crystal, case, theory, remark, energy of the crystal that it was cut from relative to the bulk monoclinic (P21/c) phase [meV per cation]
free-standing slab model of the (101) surface of polar orthorhombic Pmn2_1 HfO2 containing 6 cation layers, "3.4 × 5.1 × 3.8 Å cell setting, bare surfaces identified by the as-cleaved polarization direction", PBEsol on r2SCAN+rVV10 geometries, not checked against measurements, 115.1
T-phase (P42/nmc) Hf0.5Zr0.5O2 (110) film with 6 layers of metal ions and vacuum on both sides, "indices based on a 3.6 × 3.6 × 5.2 Å unit cell, alternating Hf/Zr layers, 2 NH substituted for O per 26 Å² on each side", HSE06 on r2SCAN+rVV10 geometries, not checked against measurements, 124.8
free-standing (010) slab of nonpolar orthorhombic (Pbcn) ZrO2 with 8 cation layers, "indexed with a = 5.0 Å, b = 5.6 Å, c = 5.2 Å, no adsorbates", HSE06 on r2SCAN+rVV10 geometries, not checked against measurements, 112.1